Compound	Space group	Theory	G-modulus [GPa]	Elastic modulus (E) [GPa]	Poisson's ratio (μ)	Volumetric mass density [g/cm3]	Bulk modulus (K) [GPa]	Universal anisotropy
tetragonal Ti5Co4Ga	No. 123	r2SCAN meta-GGA	80.0	204	0.28	6.55	153	0.21
monoclinic Ag6Al5	No. 8	r2SCAN meta-GGA	30.3	82.6	0.36	7.16	101	0.62
monoclinic Ca2TeO5	No. 15	r2SCAN meta-GGA	64.3	164	0.27	4.50	120	0.59
orthorhombic ScMn2GeC	No. 63	r2SCAN meta-GGA	60.1	152	0.26	5.77	103	0.99
orthorhombic La2NiN	No. 63	r2SCAN meta-GGA	36.2	94.5	0.31	7.11	81.7	0.07
MgRh4Al3	P4/mmm	r2SCAN meta-GGA	114	286	0.25	7.97	192	0.00
monoclinic ZnSn2Se4	No. 5	r2SCAN+rVV10	13.4	35.1	0.31	5.14	27.5	2.4
Ni3InGa2	P6/mmm	r2SCAN meta-GGA	72.7	185	0.27	8.06	137	0.12
Sc8C4N	R-3m	r2SCAN meta-GGA	72.8	179	0.23	3.40	110	0.42
CaAg2Au2	I4/mmm	r2SCAN meta-GGA	16.7	46.8	0.40	10.1	78.9	6.1
tetragonal Ca2Cu4AlGe3	No. 115	r2SCAN meta-GGA	45.1	115	0.28	5.62	86.8	0.35
orthorhombic Hf4AuAl3	No. 25	r2SCAN meta-GGA	71.5	182	0.27	10.8	130	0.51